HSE predicts that an O vacancy near the interface of amorphous HfO2 on amorphous In2O3 (4.2 Å into the amorphous In2O3 from interface 2, at a site bonded to 4 In, Fermi level at the VBM of amorphous In2O3, against O2 molecules) (remark: one site in one model; the defect moves or rebonds away from this site; not converged with the cell's size; a lower structure may be missing; not checked against measurements) has a formation energy (charge +2) of -3.76 eV.

r2SCAN+rVV10//rev-vdW-DF2 gives OH adsorbed on Mo(110) already carrying 8.0 O adatoms per square nanometre (1.12 nm² of surface per periodic cell) (remark: the same calculation in rev-vdW-DF2 missed its lab check on clean surfaces) a formation energy (against H2O(g) and H2(g)) of -1.34 eV and a change in adsorption energy from the clean surface (positive if weaker) of 0.22 eV.